1. Fe3GaTl2 [P4/mmm]: HSE (remark: doubtful) net magnetic moment 1.37 μB per atom
2. SrCa3Co2Ag2N2 [#69]: r²SCAN formation energy -0.46 eV per atom
3. CoB [#141]: MACE-MPA-0 (machine-learned potential) bulk modulus 266 GPa
4. AgGaS2 [#166], shear strain of +2.25% between the [11-20] and [1-100] directions: HSE mean electron effective mass 0.32 electron masses
5. In6N3P2As [#25]: GGA-PBEsol density of states within about 0.4 eV of the Fermi level 0.200 states/eV per atom
6. Os4Au5 [I4/mmm]: PET-OMat-S (machine-learned potential) lowest optical phonon at the zone centre (negative if imaginary) 62.15 cm⁻¹
7. Hf5Mn4Fe [#123]: DFT-LDA (remark: doubtful) lowest optical phonon at the zone centre (negative if imaginary) 41.30 cm⁻¹
8. CuF3 [C2/m]: vdW-DF-C09 (remark: doubtful: the run may have ended in a false, metastable or unconverged electronic or spin state) net magnetic moment 0.00 μB per atom